Calculated properties

The initial uptake of dichlorobis(cyclopentadienyl)hafnium with no inhibitor on bare cubic TaN(100), distorted versus amorphous SiO2 with 4.1 OH per nm² (precursor at 10 Pa) was studied in transition-state theory on r²SCAN+rVV10 (no better than guessing on published processes) (remark: this method missed its lab check on sticking probabilities; first steps on ideal surfaces, not a film's selectivity; one patch of a glass that a learned potential made; the reference surface relaxed to a lower form; the slab has a lower form; this approach missed its lab check on selectivity; uptake on SiO2 may be too low; uptake on TaN(100) may be too high), where its log₁₀ of the uptake-rate ratio of TaN(100) to SiO2 at 250 °C equals 3.0 and its log₁₀ of the uptake-rate ratio of TaN(100) to SiO2 at 350 °C equals 3.6.